According to HSE06-D3(BJ)//r²SCAN+rVV10 with a ωB97M-V cluster correction, the etch step (*O)SiF3 + H2(g) → *OH + SiHF3(g) (H2 breaking the last Si-O back bond; once the site has reacted with 1 HF) on α-quartz SiO2(0001) with 9.7 geminal silanols per nm² (1.44 nm² cell) (remark: r2SCAN+rVV10 missed its lab check on barriers) has an intrinsic activation barrier (referenced to the adsorbed reactants) of 2.25 eV, an ETS (relative to separated reactants) of 2.16 eV and a backward activation energy Ea,b (adsorbed products as reference) of 1.51 eV.

At the RPBE//r²SCAN+rVV10 level, the reaction Ga(C2H5)2* → GaH(C2H5)* + C2H4(g) (β-hydride elimination; the group's β H atom goes to the Ga atom that bore the alkyl) at the two atoms of one dimer (Si-Ga(C2H5)2 and Si-H) on otherwise H-covered Si(001)-2×1 (2.36 nm² cell) (remark: not checked against measurements; the products lie above the transition state; the saddle covers only part of the step) shows an activation barrier (from the start of the path) of 1.39 eV and an overall energy barrier including desorption (largest rise from any state to a subsequent one) of 1.39 eV.

According to RPBE//r²SCAN+rVV10, the reaction Cl* + H* → HCl(g) (recombinative desorption) at the two atoms of one dimer (Si-Cl and Si-H) on H-passivated Si0.5Ge0.5(001)-2×1, except at the reaction site, pseudomorphic to Si with −2.0% in-plane strain (2.36 nm² cell) (remark: r2SCAN+rVV10 missed its lab check on barriers; no saddle was found; one random arrangement of the alloy) has an activation energy of 2.39 eV.

According to HSE06-D3(BJ)//r²SCAN+rVV10, the reaction N-AlMe2* + NH3 → N-AlMe(NH2)* + CH4 (co-reactant's ligand exchange; following N-H* + AlMe3 → N-AlMe2* + CH4; the grafted Al is bonded to one N and two NH2 of the surface) on β-Si3N4(0001), surface coverage 6.0 NH2 nm⁻² and 6.0 NH nm⁻² (1.50 nm² cell) (remark: r2SCAN+rVV10 missed its lab check on barriers) has a transition-state energy relative to the adsorbed state of 1.65 eV, a TS energy vs. separated reactants of 1.23 eV and an energy barrier of the reverse surface reaction, from adsorbed products of 2.25 eV.